Calculated properties

Compound; Symmetry; Functional; Computed electronic band gap [eV]
SnRb₂O₂; P2₁/c; HSE06 hybrid DFT; 2.60